According to r2SCAN+rVV10, an isolated slab with 8 metal-atom layers built from bulk P21/c HfO₂ in the (1̄11) orientation (with 4 × (O replaced by 2 F) on each face per 44 Å² cell) (remark: not checked against measurements) has an ionization potential change ΔI compared with the bare slab (bulk valence band top to vacuum level, both faces averaged) of 2.39 eV.